When famatinite-type Ga$_{0.75}$Al$_{0.25}$As (+1.5% biaxial (100) strain at constant perpendicular cell length) is calculated with PET-OMat-S (machine-learned potential), the ΔE vs. the undeformed cell is 4.505 meV atom⁻¹ and the ⟨σ$_{∥}$⟩ (tension positive) is 1.978 GPa.
We ran MACE-MPA-0 (machine-learned potential) on orthorhombic SrSnO$_{3}$ (Pnma) (+1% [010] uniaxial strain) and found that its ΔE vs. the undeformed cell is 0.797 meV atom⁻¹ and its uniaxial stress (tension positive) is 1.845 GPa.
We ran Stillinger-Weber (force field) on zinc-blende ZnSe (F-43m) (-2.25% biaxial strain in the (110) plane) and found that its ΔE vs. the undeformed cell is 7.905 meV atom⁻¹ and its ⟨σ$_{∥}$⟩ (tension positive) is -2.572 GPa.
We ran PET-OMat-S (machine-learned potential) on CoAuCu2Sn4 (P3m1) (-3% uniaxial strain along [11-20], other dimensions held) and found that its ΔE vs. the undeformed cell is 6.242 meV atom⁻¹ and its uniaxial stress (tension positive) is -3.458 GPa.
When rhombohedral ordered Sn$_{0.2}$Ge$_{0.8}$S$_{0.2}$Te$_{0.8}$ (R3m) ((0001) plane strained biaxially by +0.8%) is calculated with rev-vdW-DF2, the ΔE vs. the undeformed cell is 0.874 meV atom⁻¹ and the ⟨σ$_{∥}$⟩ (tension positive) is 0.682 GPa.
When trigonal ordered Ge$_{0.75}$Si$_{0.25}$ (P3m1) ((0001) plane strained biaxially by +0.75%) is calculated with GGA-PBEsol, the ΔE vs. the undeformed cell is 1.352 meV atom⁻¹ and the ⟨σ$_{∥}$⟩ (tension positive) is 1.319 GPa.
We ran GGA-PBEsol on MgAl3 (Cmmm) (-1.5% biaxial strain in the (001) plane) (remark: doubtful) and found that its ΔE vs. the undeformed cell is 3.334 meV atom⁻¹.
We ran r²SCAN on monoclinic ordered KTa$_{0.5}$Nb$_{0.5}$O$_{3}$ (Pm) (-2.25% biaxial (001) strain at constant perpendicular cell length) and found that its ΔE vs. the undeformed cell is 18.63 meV atom⁻¹ and its ⟨σ$_{∥}$⟩ (tension positive) is -11.27 GPa.
We ran PET-OMat-S (machine-learned potential) on a freestanding sheet of BiInSb$_{2}$Te$_{6}$ (biaxial in-plane strain ε = +1.2%) and found that its ΔE vs. the undeformed cell is 1.891 meV atom⁻¹ and its mean in-plane 2D stress (positive = tensile) is 0.751 N/m.
We ran MACE-MPA-0 (machine-learned potential) on orthorhombic YSc$_{6}$InN$_{8}$ (Pmm2) ((001) plane strained biaxially by +1.5%) and found that its ΔE vs. the undeformed cell is 7.155 meV atom⁻¹ and its ⟨σ$_{∥}$⟩ (tension positive) is 6.225 GPa.
When Ba2ZrTiO6 (P4/mmm) (+1.6% uniaxial strain along [110], other dimensions held) is calculated with rigid-ion Morse (force field), the ΔE vs. the undeformed cell is 3.211 meV atom⁻¹ and the uniaxial stress (tension positive) is 4.561 GPa.
We ran GGA-PBE on a freestanding sheet of ordered WSe$_{0.5}$Te$_{1.5}$ (+3% in-plane uniaxial strain perpendicular to the shortest lattice vector, other dimensions fixed) and found that its ΔE vs. the undeformed cell is 8.471 meV atom⁻¹ and its 2D uniaxial stress σ (positive in tension) is 2.594 N/m.
We ran SevenNet-l3i5 (machine-learned potential) on Au2AsPO8 (C2) (+1.5% biaxial strain in the (001) plane, other dimensions held) and found that its ΔE vs. the undeformed cell is 1.397 meV atom⁻¹ and its ⟨σ$_{∥}$⟩ (tension positive) is 0.922 GPa.
We ran CHGNet 0.3.0 (machine-learned potential) on rhombohedral ordered Ga$_{0.5}$Al$_{1.5}$O$_{3}$ (R3) ((0001) plane strained biaxially by +2.4%) and found that its ΔE vs. the undeformed cell is 13.48 meV atom⁻¹ and its ⟨σ$_{∥}$⟩ (tension positive) is 9.751 GPa.
We ran GGA-PBEsol on tetragonal ordered Ge$_{0.25}$Si$_{0.75}$O$_{2}$ (P$\bar{4}$) ((001) plane strained biaxially by +1.5%) and found that its ΔE vs. the undeformed cell is 0.878 meV atom⁻¹ and its ⟨σ$_{∥}$⟩ (tension positive) is 0.619 GPa.
We ran rigid-ion Morse (force field) on rhombohedral MgScAlO$_{4}$ (R3m) ((0001) plane strained biaxially by +0.5%) and found that its ΔE vs. the undeformed cell is 0.479 meV atom⁻¹ and its ⟨σ$_{∥}$⟩ (tension positive) is 1.422 GPa.
When tetragonal ordered Sr$_{0.5}$Ba$_{0.5}$HfO$_{3}$ (P4/mmm) (-1.5% [110] uniaxial strain) is calculated with DFT-LDA, the ΔE vs. the undeformed cell is 2.642 meV atom⁻¹ and the uniaxial stress (tension positive) is -3.949 GPa.
When monoclinic Mo$_{2}$NbCN$_{2}$ (Pm) ((001) plane strained biaxially by -2.4%) is calculated with PET-MAD-S 1.6 (machine-learned potential), the ΔE vs. the undeformed cell is 19.17 meV atom⁻¹ and the ⟨σ$_{∥}$⟩ (tension positive) is -11.48 GPa.
We ran GGA-PBEsol on Na2PO8Cl (P3) (+1.5% uniaxial strain along [0001]) and found that its ΔE vs. the undeformed cell is 0.165 meV atom⁻¹ and its uniaxial stress (tension positive) is 0.131 GPa.
We ran GGA-PBEsol on rhombohedral Cd$_{2}$TiSnO$_{6}$ (R3) (+2% biaxial (0001) strain at constant perpendicular cell length) and found that its ΔE vs. the undeformed cell is 11.62 meV atom⁻¹ and its ⟨σ$_{∥}$⟩ (tension positive) is 7.547 GPa.
We ran MACE-MPA-0 (machine-learned potential) on PtNi3GeSi3 (Pm) (+2% biaxial strain in the (001) plane, other dimensions held) and found that its ΔE vs. the undeformed cell is 11.21 meV atom⁻¹ and its ⟨σ$_{∥}$⟩ (tension positive) is 6.370 GPa.
When theta-Al$_{2}$O$_{3}$ (+4.5% strain along the [010] axis, no transverse cell relaxation) is calculated with rigid-ion Morse (force field), the ΔE vs. the undeformed cell is 19.94 meV atom⁻¹ and the uniaxial stress (tension positive) is 15.13 GPa.
We ran CHGNet 0.3.0 (machine-learned potential) on MnTi2SnO6 (R3) (-1% biaxial strain in the (0001) plane) and found that its ΔE vs. the undeformed cell is 1.653 meV atom⁻¹ and its ⟨σ$_{∥}$⟩ (tension positive) is -2.199 GPa.
We ran PET-OMat-S (machine-learned potential) on monoclinic ordered In$_{0.375}$Ga$_{0.5}$Al$_{0.125}$As (Pm) ((001) plane strained biaxially by -1%) and found that its ΔE vs. the undeformed cell is 1.913 meV atom⁻¹ and its ⟨σ$_{∥}$⟩ (tension positive) is -1.159 GPa.
When GaAlN2 (P3m1) (-1.5% uniaxial strain along [1-100]) is calculated with LAK, the ΔE vs. the undeformed cell is 2.850 meV atom⁻¹ and the uniaxial stress (tension positive) is -5.030 GPa.
When rutile GeO$_{2}$ (P4$_{2}$/mnm) (+1% [100] uniaxial strain) is calculated with rigid-ion Morse (force field), the ΔE vs. the undeformed cell is 0.970 meV atom⁻¹ and the uniaxial stress (tension positive) is 3.302 GPa.
We ran PET-OMat-S+D3(BJ) (machine-learned potential) on monoclinic ScAlO$_{3}$ (Cm) ((100) plane strained biaxially by +0.75%) and found that its ΔE vs. the undeformed cell is 0.799 meV atom⁻¹ and its ⟨σ$_{∥}$⟩ (tension positive) is 1.537 GPa.
When ZrTi3Si4 (Pm) (-3% biaxial strain in the (001) plane) is calculated with PET-OMat-S (machine-learned potential), the ΔE vs. the undeformed cell is 24.06 meV atom⁻¹ and the ⟨σ$_{∥}$⟩ (tension positive) is -8.418 GPa.
We ran PET-OMAD-S (machine-learned potential) on trigonal Hf$_{5}$NbN$_{6}$ (P$\bar{3}$m1) ((0001) plane strained biaxially by +1%) and found that its ΔE vs. the undeformed cell is 2.940 meV atom⁻¹ and its ⟨σ$_{∥}$⟩ (tension positive) is 4.138 GPa.
When tetragonal Sc$_{2}$O$_{2}$Te (I4/mmm) (+2% strain along the [001] axis, no transverse cell relaxation) is calculated with GGA-PBE, the ΔE vs. the undeformed cell is 2.702 meV atom⁻¹ and the uniaxial stress (tension positive) is 2.722 GPa.
When Pb2TiSnO6 (P4mm) (+0.5% uniaxial strain along [001]) is calculated with GGA-PBEsol, the ΔE vs. the undeformed cell is 0.028 meV atom⁻¹ and the uniaxial stress (tension positive) is 0.308 GPa.
We ran CHGNet 0.3.0 (machine-learned potential) on MnZnOTe (P3m1) (-1% biaxial strain in the (0001) plane) (remark: doubtful: it relaxed to a cell whose proportions differ from the given one's by over 8%) and found that its ΔE vs. the undeformed cell is 1.261 meV atom⁻¹ and its ⟨σ$_{∥}$⟩ (tension positive) is -0.828 GPa.